formula & space group & case & theory & remark & result \\
\hline
Cu2InAlSe4 & I-4 & Ni on Cu's site, site 2a at 0 0 0 & r2SCAN with HSE06 band edges & - & no. of unpaired e⁻ (charge +1) 2; no. of unpaired e⁻ (charge 0) 1 \\
FeAlO(PO4) & P21/c & (001) surface, ending in O over half a plane of O and FeO2 & r2SCAN+U & - & computed band gap energy at the crystal face 2.65 eV \\
ZnCa$_5$O$_6$ & C2/m, no. 12 & Ni$_{Zn}$ & HSE06 & - & (+2/+1) defect level above the top of the valence band 0.59 eV; (+2/+1) defect level below the bottom of the conduction band 4.55 eV; (+1/0) defect level above the top of the valence band 0.75 eV; (+1/0) defect level below the bottom of the conduction band 4.39 eV; (0/-1) defect level above the top of the valence band 4.27 eV; (0/-1) defect level below the bottom of the conduction band 0.88 eV \\
Sc1.75Gd0.25O3 & Ia-3 & random alloy & HSE06 & - & computed band gap E$_g$ 5.57 eV \\
TaSc$_5$C$_4$ & C2/m, no. 12 & - & r2SCAN & - & Fermi-level DOS including spin-orbit effects 0.31 per eV per atom; E$_{coh}$ with spin-orbit coupling 6.48 eV per atom \\
HP2-SiS2 & P21/c & Si on S's site, site 4e at 0.41 0.14 0.58, in the growth that favours it most & r2SCAN with HSE06 band edges & - & E$_f$(q = +2, E$_F$ = E$_{VBM}$) 0.12 eV; E$_f$(q = +1, E$_F$ = E$_{VBM}$) 1.03 eV; E$_f$(q = 0, E$_F$ = E$_{VBM}$) 2.32 eV; E$_f$(q = -1, E$_F$ = E$_{VBM}$) 5.05 eV; E$_f$(q = -2, E$_F$ = E$_{VBM}$) 9.08 eV \\
wurtzite AlN & P6$_3$mc, no. 186 & Si$_{Al}$-V$_{N}$ complex & HSE06 & - & metastable (+3/+2) defect level above the top of the valence band 0.47 eV; metastable (+3/+2) defect level below the bottom of the conduction band 5.13 eV; metastable (-1/-2) defect level above the top of the valence band 5.20 eV; metastable (-1/-2) defect level below the bottom of the conduction band 0.40 eV; metastable (-2/-3) defect level above the top of the valence band 5.15 eV; metastable (-2/-3) defect level below the bottom of the conduction band 0.44 eV \\
pseudowollastonite-type YSiO$_2$N & C2/c, no. 15 & V$_{N}$, 8f site at (0.1, 0.34, 0.12), most favorable growth conditions for the defect & r2SCAN with HSE06 band edges & further charges may be stable; By its imaginary polar vibration the perfect crystal would distort at 0 K, and these numbers are for the undistorted form & E$_f$(q = +3, E$_F$ = E$_{VBM}$) -4.94 eV; E$_f$(q = +2, E$_F$ = E$_{VBM}$) -3.34 eV; E$_f$(q = +1, E$_F$ = E$_{VBM}$) -2.12 eV; E$_f$(q = 0, E$_F$ = E$_{VBM}$) 2.89 eV; E$_f$(q = -1, E$_F$ = E$_{VBM}$) 7.32 eV \\
AgVTeO5 & P21/c & (001) surface, ending in half a plane of O over Te, Ag, O, O, O, V, half a plane of O and 2 O, from the bulk band edges & r2SCAN & - & VBM depth below vacuum 5.81 eV \\
chalcopyrite GaCuSe$_2$ & - & Si$_{Ga}$ & HSE06 & further charges may be stable & (+1/0) defect level above the top of the valence band 1.41 eV; (+1/0) defect level below the bottom of the conduction band 0.01 eV \\
Sr2ZnS3 & Pnma & S vacancy, site 4c at 0.37 0.25 0.57 & HSE06 & further charges may be stable & (+2/+1) defect level above the top of the valence band 1.81 eV; (+2/+1) defect level below the bottom of the conduction band 1.57 eV; (+1/0) defect level above the top of the valence band 1.88 eV; (+1/0) defect level below the bottom of the conduction band 1.50 eV \\
UMnBa$_2$O$_6$(100) slab & Fm$\bar{3}$m, no. 225 & top layer half a layer of Ba$_2$O$_2$, then MnUO$_4$, from the bulk band edges & HSE06 & - & electron affinity (EA) 1.01 eV \\
Nb2SnC MAX phase & P63/mmc & - & r2SCAN & - & volume per atom 15.9 Å^3/atom \\
BiOS & I4/mmm & (103) surface, ending in O over S, from the bulk band edges & HSE06 & - & VBM depth below vacuum 5.41 eV \\
double perovskite ErNaCs$_2$Cl$_6$ & - & Ba$_{Cs}$ & r2SCAN+rVV10 with HSE06 band edges & further charges may be stable & no. of unpaired e⁻ (charge +1) 0.00; no. of unpaired e⁻ (charge 0) 1 \\
AuAg$_3$Ba$_6$ & P2$_1$/m, no. 11 & V$_{Ba}^{0}$, Wyckoff 2e, x = 0.74, y = 0.25, z = 0.68, barium-rich growth conditions & r2SCAN & - & defect formation energy (no ionic relaxation) 1.49 eV; ΔM$_{net}$ -1.2 μ_B \\